DFT results

Formula & Space group & Theory & ΔE$_{f}$ [eV atom⁻¹] \\
\hline
orthorhombic Au3 Cs5 Pt1 & Aea2 & r2SCAN & -0.27 \\